r²SCAN gives a Ga atom (bonded to 4 O; 3.38 Å from the defect) at an O vacancy (charge 0; the missing O was bonded to 1 In, 1 Ga and 2 Zn; nearest metals In at 1.6 Å, Zn at 1.8 Å, Ga at 2.3 Å, Zn at 2.8 Å and Ga at 3.4 Å) in melt-quenched amorphous InGaZnO$_4$ (quench rate 270 K/ps) (remark: such values missed their lab check; a learned potential made the glass) a nuclear quadrupole coupling constant C_Q of ⁷¹Ga of 18.4 MHz and an electric-field-gradient (EFG) asymmetry η of 0.29.